Simulation summary

DFT-PBEsol run on Zn₅CdSe₆ (#21), Fe_Zn center (site 1 of 3), substituted fraction x = 1/10 (remark: doubtful: it relaxed to a cell whose proportions differ from the given one's by over 8%) finished: energy of substitution = 1.70 eV
r2SCAN+D3(BJ) run on selenium monosulfide (#19), Cl_Se center (site 2 of 2), substituted fraction x = 1/16 finished: energy of substitution = 0.30 eV
DFT (r2SCAN) run on CeIrIn5 (P4/mmm), Mn substituting for Ir, 1 in 4 (remark: doubtful: it includes the strain energy of another functional's geometry) finished: energy of substitution = 1.44 eV
PET-OMat-S (machine-learned potential) run on hcp nickel, Fe_Ni center, substituted fraction x = 1/36 finished: energy of substitution = -0.43 eV
DFT-PBEsol run on Au₂Nb (#139), Zr_Nb center, substituted fraction x = 1/9 finished: energy of substitution = -0.99 eV
hybrid DFT (HSE06) run on Ca2Pd4SnSi3 (P-4m2), Ga substituting for Si (5-fold site), 1 in 12 (remark: doubtful: it includes the strain energy of another functional's geometry) finished: energy of substitution = 0.07 eV
r2SCAN+rVV10 run on GaSc₃O₆ (#148), Sn_Ga center (site 1 of 2), substituted fraction x = 1/4 finished: energy of substitution = 3.73 eV
MACE-MPA-0 (machine-learned potential) run on RbIn5S8 (C2/m), Cl substituting for S (site 4 of 4), 1 in 16 finished: energy of substitution = -0.85 eV
DFT-PBEsol run on TiWMo2Co12 (P-6m2), Pb substituting for Mo, 1 in 6 finished: energy of substitution = 2.68 eV
r2SCAN+SOC run on Cu2SnTe3 (Cm), Au substituting for Cu, 1 in 10 (remark: doubtful: it includes the strain energy of another functional's geometry) finished: energy of substitution = 0.29 eV
hybrid DFT (HSE06) run on Sn₂Mg₆Ba (#123), Li_Mg center (14-fold site), substituted fraction x = 1/24 finished: energy of substitution = -0.25 eV
hybrid DFT (HSE06) run on K2NaFeO3 (Cmme), N substituting for O (next to 1 Fe), 1 in 12 finished: energy of substitution = 4.88 eV